Calculated properties

Q: What does rev-vdW-DF2 give for the band of the torsion of OH bonded to Si (one mode per cell) at the reacting site after the step O-H* + Hf(OiPr)4 → O-Hf(OiPr)3* + iPrOH on α-cristobalite SiO2(101) with a single-silanol density of 4.9 nm⁻² (simulation cell of 1.6 nm²) (remark: not checked against measurements; the product may have lower forms)?
A: The infrared intensity (per cell, field normal to the surface) is 1.8 km/mol.